Simulation summary

Ti3GaAl2 [Cmmm]; r²SCAN+SOC; formation energy per atom -0.48 eV/atom
HfGeS2 [R-3m, No. 166]; SOGGA; formation energy per atom -0.95 eV/atom